ordered HgSn₀.₅Ge₀.₅As₁.₅P₀.₅ (P1, triclinic) by r2SCAN meta-GGA → volume 26 Å³ per atom
Fe₂RuCr (P4/mmm, tetragonal) by revTPSS (remark: doubtful) → net magnetic moment 0.5 μB per atom